Simulation summary

Formula  Space group  System  Functional  Remark  Result  measured
Sn4GeSeTe4  Cm  neutral Ge interstitial, 30-atom cell  LAK  -  calculated E$_{gap}$ (HOMO-LUMO) 0.000 eV  -
Ga$_2$AlN$_3$  P3m1, #156  carbon atom occupying a nitrogen lattice site ($\mathrm{C_{N}}$) (site 5 of 6), 16.7% C  PBE0  -  calculated E$_{gap}$ (HOMO-LUMO) 0.000 eV  -
RbPb2PBr2  P-6m2  Se substituting for Br, 25% Se  HSE06  doubtful: the moment doesn't fit the electron count, so bands are partly filled on this k-mesh  calculated E$_{gap}$ (HOMO-LUMO) 0.000 eV; total magnetic moment per cell 0.747 μ_B; highest spin magnetic moment among all atomic sites 0.189 μ_B  -
ordered Sn$_{0.125}$Si$_{0.875}$  R3m, #160  neutral silicon vacancy ($\mathrm{V_{Si}}$) (site 3 of 7), 32-atom cell  vdW-DF  -  calculated E$_{gap}$ (HOMO-LUMO) 0.000 eV  -
BP  P$\bar{6}$m2, #187  neutral boron-on-phosphorus antisite defect ($\mathrm{B_{P}}$) (site 2 of 2), 36-atom cell  LDA  -  calculated E$_{gap}$ (HOMO-LUMO) 0.000 eV  -
MnNiF$_4$  Cmmm, #65  -  PBE0  -  calculated E$_{gap}$ (HOMO-LUMO) 4.982 eV; highest spin magnetic moment among all atomic sites 4.200 μ_B  -
Ti$_4$AlN$_3$  P6$_3$/mmc, #194  oxygen atom occupying a nitrogen lattice site ($\mathrm{O_{N}}$) (site 2 of 2), 5.56% O  optB88-vdW  -  calculated E$_{gap}$ (HOMO-LUMO) 0.000 eV  -
Mo4SSe7  P3m1  neutral Se-on-Mo antisite (site 4 of 4), 36-atom cell  r²SCAN+D3(BJ)  -  calculated E$_{gap}$ (HOMO-LUMO) 0.000 eV  -
RuGe  Pm$\bar{3}$m, #221  neutral germanium-on-ruthenium antisite defect ($\mathrm{Ge_{Ru}}$), 32-atom cell  PBEsol  -  calculated E$_{gap}$ (HOMO-LUMO) 0.000 eV  -
ordered WSe$_{1.25}$Te$_{0.75}$  P3m1, #156  neutral selenium-on-tungsten antisite defect ($\mathrm{Se_{W}}$) (site 2 of 4), 36-atom cell  rev-vdW-DF2  -  calculated E$_{gap}$ (HOMO-LUMO) 0.000 eV  -
GeSb$_2$Se$_2$Te$_2$  R3m, #160  neutral tellurium self-interstitial ($\mathrm{Te_{i}}$), 28-atom cell  rev-vdW-DF2  -  calculated E$_{gap}$ (HOMO-LUMO) 0.043 eV  -
TiO$_2$  Imma, #74  nitrogen atom occupying an oxygen lattice site ($\mathrm{N_{O}}$) (site 1 of 2), under +3% of biaxial strain in the (100) plane, 5% N  HSE03  -  calculated E$_{gap}$ (HOMO-LUMO) 1.994 eV; total magnetic moment per cell 1 μ_B; highest spin magnetic moment among all atomic sites 0.599 μ_B  -
ordered Sn$_{0.5}$Si$_{1.5}$Ge$_3$Pb  P31m, #157  gallium atom occupying a lead lattice site ($\mathrm{Ga_{Pb}}$), 1 in 6  LDA  -  calculated E$_{gap}$ (HOMO-LUMO) 0.000 eV  -
In3Ga3As5Sb  P3m1  Te substituting for As (site 1 of 5), 1 in 20  r2SCAN  -  calculated E$_{gap}$ (HOMO-LUMO) 0.000 eV  -
Sn2Ge3Si3  P3m1  Ga substituting for Si (site 3 of 3), 1 in 12  rSCAN  -  calculated E$_{gap}$ (HOMO-LUMO) 0.000 eV  -
ZnSnAs$_2$  P3m1, #156  -  mBJ  -  calculated E$_{gap}$ (HOMO-LUMO) 0.000 eV  -
In2AlN3  Cmc21  neutral In vacancy (site 2 of 2), 24-atom cell  LDA  doubtful: the step to a band edge, which was taken from another method's bands, may not hold here  calculated E$_{gap}$ (HOMO-LUMO) 0.000 eV  -
ordered Sn$_{0.75}$Si$_{0.25}$  P$\bar{4}$m2, #115  neutral tin self-interstitial ($\mathrm{Sn_{i}}$), 32-atom cell  r2SCAN  -  calculated E$_{gap}$ (HOMO-LUMO) 0.000 eV  -
SnSSe  P3m1, #156  nitrogen atom occupying a sulfur lattice site ($\mathrm{N_{S}}$) (site 2 of 3), 1 in 12  HSE06+D3(BJ)  -  calculated E$_{gap}$ (HOMO-LUMO) 0.929 eV; total magnetic moment per cell 1 μ_B; highest spin magnetic moment among all atomic sites 0.605 μ_B  -
Bi$_2$S$_3$  -  antimony atom occupying a sulfur lattice site ($\mathrm{Sb_{S}}$) (3-fold site) in a sheet, 1 in 18  PBEsol  -  calculated E$_{gap}$ (HOMO-LUMO) 0.370 eV  -
beta-InSe  -  antimony atom occupying a selenium lattice site ($\mathrm{Sb_{Se}}$), 1 in 16  optB88-vdW  doubtful: the moment doesn't fit the electron count, so bands are partly filled on this k-mesh  calculated E$_{gap}$ (HOMO-LUMO) 0.000 eV  -
antifluorite Mg2Ge  Fm-3m  -  LDA  -  calculated E$_{gap}$ (HOMO-LUMO) 0.119 eV; calculated width of the largest electronic gap close to E$_F$ 0.403 eV  band gap 0.55 eV (polycrystal, thermal gap, extrapolated to 0 K)
As$_2$Se$_3$  -  neutral arsenic vacancy ($\mathrm{V_{As}}$) in a sheet, 30-atom cell  HSEsol  -  calculated E$_{gap}$ (HOMO-LUMO) 1.140 eV; total magnetic moment per cell 1 μ_B; highest spin magnetic moment among all atomic sites 0.366 μ_B  -
Ga$_3$As$_2$Sb  P3m1, #156  selenium atom occupying an arsenic lattice site ($\mathrm{Se_{As}}$) (site 1 of 2), 1 in 8  PBE+D3  -  calculated E$_{gap}$ (HOMO-LUMO) 0.000 eV  -